Task: estimate the optB86b-vdW on r²SCAN geometries result for La dissolved in tetragonal copper dialuminide in I4/mcm (rich limits set by the pure elements or spontaneous vacancies, ignoring other compounds) (remark: the same calculation in r2SCAN missed its lab check; this route is in doubt).
Answer: Q (V_Al mechanism, equilibrium, Cu-rich, from the most stable site) 1.60 eV and activation energy for Al-vacancy-mediated diffusion at equilibrium under Al-rich conditions, referenced to the most stable site 1.84 eV